DFT results

* YAM (P21/c): r²SCAN shifted to the HSE06 gap refractive index n in the crystallographic c direction at λ = 589 nm 1.83, refractive index n_b at 589 nm 1.84, refractive index n at 589 nm for polarisation normal to (100) 1.84 [experimental value: Y4Al2O9 (phase not stated): refractive index = 1.76 (sputtered film, visible range)]
* Li2TcF6 (P42/mnm): r²SCAN shifted to the HSE06 gap real part of the refractive index at 589 nm with the electric field perpendicular to c 1.57, refractive index n in the crystallographic c direction at λ = 589 nm 1.61
* Ba3LaIrO6 (R-3c): r²SCAN shifted to the HSE06 gap real part of the refractive index at 589 nm with the electric field perpendicular to c 2.17, refractive index n in the crystallographic c direction at λ = 589 nm 2.30
* Li4GaSbO6 (C2): r²SCAN shifted to the HSE06 gap RI (λ = 589 nm, ⊥ ab plane) 1.79, refractive index n_b at 589 nm 1.83, index of refraction along a at a wavelength of 589 nm 1.83